Mg2CdZnSO3 (space group Pm); PBEsol; hole effective mass (harmonic mean over directions) 0.522 m₀; G_Hill 27.74 GPa; polycrystalline Young's modulus (Hill) 76.11 GPa; max. Γ phonon freq. (computed cell) 523.9 1/cm; energy of mixing ΔE_mix (reference states: Mg2CdZnO4 and Mg2CdZnS4, both in space group Pm) 18.61 meV/atom; Poisson's ratio (Voigt–Reuss–Hill average) 0.372
KO4Br (space group I41/a), Na_K, on 1 of 4 sublattice sites; optB88-vdW (remark: doubtful: it includes the strain energy of another functional's geometry); substitutional energy 0.69 eV